At the r2SCAN+rVV10 level, CoCu8 (space group I4/mmm) shows an E_f of 0.06 eV/atom.

According to DFT-HSE06, Cd2HgMgTe4 (space group Pmm2) (remark: without LO-TO splitting) has an ω_max(Γ) of 252 cm⁻¹.

According to PET-OMat-S (machine-learned potential), Ti3Co2Cu (space group P4/mmm) (-1.5% biaxial strain in the (001) plane) has an energy relative to the unstrained structure of 2.297 meV atom⁻¹ and a ⟨σ_∥⟩ (tension positive) of -1.786 GPa.

According to HSE12s, Ca2InSn (space group P4/mmm) has a computed energy band gap of 0.00 eV.

According to HISS, CaIn2O6Sn (space group R3) has a computed energy band gap of 4.51 eV.

According to PET-OMat-S (machine-learned potential), Au2In7Sn (space group P1) has a bulk elastic modulus of 48 GPa.

At the DFT-PBEsol level, CdLa2O2 (space group Fmmm) shows a density of states within about 0.4 eV of the Fermi energy of 0.594 states/eV per atom.

At the GLLB-SC level, CsLi2RhCl6 (space group R-3) (at 6 GPa) shows a computed minimum direct energy gap of 3.626 eV.

At the HISS level, Co3LaPd2 (space group Cmmm) (-3% uniaxial deformation along [010]) shows a computed energy band gap of 0.00 eV.

According to HSE12, HfSiTa (space group P4/nmm) has a computed energy band gap of 0.00 eV.

According to PET-OMat-S (machine-learned potential), F6InMoZn (space group P312) has an elastic constant C44 of 7.85 GPa, a Hill-averaged Poisson ratio of 0.359, a longitudinal wave velocity of the polycrystalline aggregate of 3.374 km/s, an aggregate shear-wave velocity V_S of 1.583 km/s and a Debye temperature from elastic constants of 202.5 K.

At the revM11 level, NaMnCl3 (space group R-3) shows a computed energy band gap of 10.36 eV.

According to HISS, C4CrNb3 (space group Pm-3m) ((001) biaxial strain, ε = +2%) (remark: without LO-TO splitting) has an ω_max(Γ) of 656 cm⁻¹.

At the AM05 level, Ni5Si (space group Cmmm) shows a density of states within about 0.4 eV of the Fermi energy of 1.161 states/eV per atom, an electron spin polarization in an energy window around E_F of -15.73 % and a highest spin magnetic moment among all atomic sites of 0.182 Bohr magnetons.

According to DFT-PBEsol, Ti3Ir2Pd (space group P4/mmm) has a volume of 14.8 Å³/atom.

At the PET-OMAD-S (machine-learned potential) level, rhombohedral Al4C3 (space group R-3m) (-2.4% uniaxial strain along [11-20]) shows an energy relative to the unstrained structure of 5.355 meV atom⁻¹ and an axial stress under uniaxial loading (tensile positive) of -6.357 GPa.

At the DFT-r2SCAN level, In2AlP2As (space group I-4m2) (at 1 GPa) shows a lowest ω_opt(Γ) (< 0 if imaginary) of 58.54 cm⁻¹, a Tr(κ_L)/3 at 300 K of 22.85 W/(m·K), a basal-plane (⊥ c) lattice thermal conductivity at T = 300 K of 26.36 W/(m·K) and a mean κ_lat of the monoisotopic crystal at T = 300 K of 22.89 W/(m·K).

According to DFT-r2SCAN, Cd2MgTe3 (space group Cmc21) has a volume of 34.8 Å³/atom.

At the DFT-PBEsol level, InPdPtZr (space group F-43m) shows a density of states within about 0.2 eV of the Fermi energy of 0.621 states/eV per atom, an average Fermi velocity of 4.471 10⁵ m/s, a G_Hill of 32.35 GPa, a modulus of elasticity (Hill average) of 91.27 GPa, an elastic constant C11 of 184.3 GPa and an elastic constant C12 of 163.4 GPa.

According to DFT-PBEsol, Cd3STe3Zn (space group R3m) (remark: doubtful: the gap is so narrow that the bands may be inverted) has a harmonic average of the effective mass of holes over crystal directions of 0.126 m₀.

At the DSH level, Mg2NF (space group I41/amd) (at 20 GPa) shows a computed energy band gap of 5.42 eV.

At the MS-B86bl level, AsMg4N6P (space group Cm) shows an electron effective mass m* of 0.33 m₀.

According to GLLB-SC, BiMg2SbSr (space group P3m1) has a harmonic average of the effective mass of holes over crystal directions of 0.221 m₀.

According to DFT (LDA), At6GaIn (space group C2) has an E_f of -0.48 eV/atom.

According to r2SCAN+D3(BJ), Cu2MoBr6 (space group R-3) (-2.4% biaxial strain in the (0001) plane) has a (0001) out-of-plane strain of 1.355 %.

According to PET-OMat-S (machine-learned potential), TaNb3AsP3 (space group Pmm2) (remark: without LO-TO splitting) has an ω_max(Γ) of 378 cm⁻¹.

According to mBEEF, C2N3Nb4V (space group P-6m2) has an E_f of -0.79 eV/atom.

At the WC level, Mg2NiZn (space group P4/mmm) (remark: doubtful) shows an average Fermi velocity of 7.684 10⁵ m/s.

At the r2SCAN+D3(BJ) level, Mo2Ti3 (space group I4/mmm) shows an E_f of -0.04 eV/atom.

At the DFT-PBEsol level, HfNa2O6Te (space group R-3) shows an electron effective mass m* of 0.53 m₀.

At the BEEF-vdW level, B3KS5 (space group P1) (-2.4% uniaxial deformation along [010]) shows an energy relative to the unstrained structure of 5.079 meV atom⁻¹ and an axial stress under uniaxial loading (tensile positive) of -3.139 GPa.

At the DFT (LDA) level, Na2SrSbF (space group P4/mmm) shows a lowest ω_opt(Γ) (< 0 if imaginary) of 78.61 cm⁻¹.